Calculated properties

STe3V2 (P-3m1, No. 164) was studied in LDA+SOC, where its density of states within about 0.4 eV of the Fermi level equals 0.761 states/eV per atom, its largest spin moment on one atom equals 0.692 μB and its largest orbital moment on one atom, in size equals 0.040 μB.